Crystal  Case  Functional  Remark  E_seg relative to the most stable site in bulk Ru (negative if bound) [eV]
O_i at the asymmetric 86° GB (8 -9 1 5)/(4 -3 -1 -15), hcp Ru  MLIP stability rank 2/143 (rank 1 most stable), solute coverage 0.97 atoms/nm²  RPBE  not checked against measurements  -1.97